one-shot HSE06 on r2SCAN+rVV10 orbitals and geometries run on freestanding (001)-oriented tetragonal ZrO2 (P42/nmc) thin film with a thickness of 6 cation layers, orientation given for a 3.6 × 3.6 × 5.2 Å bulk cell, 1 × 2 nitrogen atoms replacing 1 × 3 oxygen atoms per 26 Å² cell on each face (remark: not checked against measurements; the bare film is only metastable; it may have no barrier to the lower form; only metastable) finished: oxygen-to-nitrogen exchange reaction energy of the bare film with NH3, evolving H2O, per 3 O replaced by 2 N (negative when favoured) = 5.838 eV, ionisation energy minus that of the adsorbate-free film (taken from the bulk valence band edge, mean of both sides) = -1.98 eV